When orthorhombic Ir5Rh4 [Immm] is calculated with DFT-r2SCAN, the atomic volume is 14.0 Å³/atom. When orthorhombic WMo2CrC4 [Pmm2] is calculated with MACE-MPA-0 (machine-learned potential), the atomic volume is 9.9 Å³/atom.